Computed values

Crystal	Space group	System	Method	Remark	Result
gallium aluminum phosphide (Ga2AlP3)	Cm	(010)-plane biaxial strain: +2%, cell clamped out of plane	GFN1-xTB (tight binding)	-	ΔE vs. the undeformed cell 8.853 meV per atom; average in-plane normal stress (+ tensile, − compressive) 3.070 GPa
MgHg4S2Se3	R3m	(0001)-plane biaxial strain: -2.25%, cell clamped out of plane	BEEF-vdW	-	ΔE vs. the undeformed cell 9.336 meV per atom; average in-plane normal stress (+ tensile, − compressive) -2.342 GPa
Pb3SnSe2Te2	P4/mmm	+0.75% uniaxial strain along [110]	BLYP	-	ΔE vs. the undeformed cell 0.557 meV per atom; tension-positive uniaxial stress 0.661 GPa
mercury zinc selenide (HgZnSe2)	Cm	under uniaxial strain of +0.75% in the [11-20] direction	BEEF-vdW	-	ΔE vs. the undeformed cell 0.140 meV per atom; tension-positive uniaxial stress 0.307 GPa
C4H8N2O2Se	P-1	(010)-plane biaxial strain: +1%, cell clamped out of plane	HSE06+D3	doubtful: the result may have an error that comes from the set-up or the analysis	ΔE vs. the undeformed cell -0.172 meV per atom
half-Heusler TiNiGe	F-43m	under uniaxial strain of +0.8% in the [111] direction	SevenNet-l3i5 (machine-learned potential)	-	ΔE vs. the undeformed cell 0.412 meV per atom; tension-positive uniaxial stress 1.116 GPa
TaMoCN	P3m1	biaxially strained by +0.5% in the (0001) plane	SevenNet-0 (machine-learned potential)	-	ΔE vs. the undeformed cell 0.742 meV per atom; average in-plane normal stress (+ tensile, − compressive) 2.165 GPa
moganite (SiO2)	C2/c	biaxially strained by -0.8% in the (010) plane	BKS (force field)	doubtful	ΔE vs. the undeformed cell 0.954 meV per atom; average in-plane normal stress (+ tensile, − compressive) -1.582 GPa